{"formula": "a shorted capacitor of polar (Pca21) Hf0.5Zr0.5O2 (001) between Mo(110) electrodes", "case": "8 cation planes thick, ordered alloy, bcc Mo strained to fit the film, abrupt single-domain model, polarization counted from cubic fluorite, with Ta in place of all the outermost cations and 1/2 O added for each outermost cation at its top interface, polarized toward the top interface", "xc": "r²SCAN+rVV10", "remark": "not checked against measurements", "through-thickness electric field in the film (positive along P, negative against it) [MV/cm]": -1.3}
{"formula": "a shorted capacitor of tetragonal (P4mm) PbTiO3 (001) between Au(001) electrodes", "case": "16 cation planes thick, ending in TiO2 below and PbO above, fcc Au strained to fit the film, abrupt single-domain model, polarized toward the top interface", "xc": "LDA on r²SCAN+rVV10 geometries", "remark": "not checked against measurements; the electrode is strained by up to 5.7%; a band edge may be pinned at the Fermi level", "through-thickness electric field in the film (positive along P, negative against it) [MV/cm]": -2.3}
{"formula": "Cu(001)/P4mm-PbTiO3(001)/Cu(001) junction in short circuit", "case": "16 cation planes thick, ending in TiO2 below and PbO above, fcc Cu strained to fit the film, abrupt single-domain model, polarized toward the top interface, reached by spontaneous reversal from the opposite polarity", "xc": "PBEsol on r²SCAN+rVV10 geometries", "remark": "not checked against measurements; the electrode is strained by up to 8.7%; a band edge is near the Fermi level in r2SCAN+rVV10, so carriers may spill into the film", "through-thickness electric field in the film (positive along P, negative against it) [MV/cm]": -2.0}
{"formula": "a shorted capacitor of polar (Pca21) ZrO2 (001) between Ti-ended TiN(111) electrodes", "case": "8 cation planes thick, rock-salt TiN strained to fit the film, abrupt single-domain model, polarization counted from cubic fluorite, with 1/2 O removed for each outermost cation at its top interface, polarized away from the top interface", "xc": "RPBE on r²SCAN+rVV10 geometries", "remark": "not checked against measurements", "through-thickness electric field in the film (positive along P, negative against it) [MV/cm]": -1.0}
{"formula": "short-circuited Mo(110)/wurtzite Al0.67Sc0.33N(0001)/Mo(110) capacitor", "case": "8 cation planes thick, ordered alloy with zigzag chains of the rarer cation, bcc Mo strained to fit the film, abrupt single-domain model, with Ta in place of the metal of the electrode's first plane at its top interface, polarized away from the top interface", "xc": "RPBE on r²SCAN+rVV10 geometries", "remark": "not checked against measurements", "through-thickness electric field in the film (positive along P, negative against it) [MV/cm]": 3.8}
{"formula": "short-circuited Pt(111)/wurtzite Al0.67Sc0.33N(0001)/Pt(111) capacitor", "case": "8 cation planes thick, ordered alloy with zigzag chains of the rarer cation, fcc Pt strained to fit the film, abrupt single-domain model, with Mo in place of the metal of the electrode's first plane at its top interface, polarized toward the top interface", "xc": "PBEsol on r²SCAN+rVV10 geometries", "remark": "not checked against measurements; an electrode reconstructed", "through-thickness electric field in the film (positive along P, negative against it) [MV/cm]": -1.7}
{"formula": "Pt(001)/P4mm-PbTiO3(001)/Pt(001) junction in short circuit", "case": "17 cation planes thick, ending in PbO, fcc Pt strained to fit the film, abrupt single-domain model, with Ba in place of all the outermost cations at its top interface, polarized toward the top interface", "xc": "TASK on r²SCAN+rVV10 geometries", "remark": "not checked against measurements; carriers spilled into the film in r2SCAN+rVV10, so barriers and fields reflect a pinned band edge, not the interface", "through-thickness electric field in the film (positive along P, negative against it) [MV/cm]": -4.4}
{"formula": "t-PbZr0.5Ti0.5O3(001) (space group P4mm) between TiN(001) electrodes in short circuit", "case": "16 cation planes thick, ending in (Zr,Ti)O2 below and PbO above, ordered alloy, rock-salt TiN strained to fit the film, abrupt single-domain model, polarized away from the top interface", "xc": "PBEsol on r²SCAN+rVV10 geometries", "remark": "not checked against measurements; the electrode is strained by up to 5.5%; sensitive to spin; carriers spilled into the film in r2SCAN+rVV10, so barriers and fields reflect a pinned band edge, not the interface", "through-thickness electric field in the film (positive along P, negative against it) [MV/cm]": -1.0}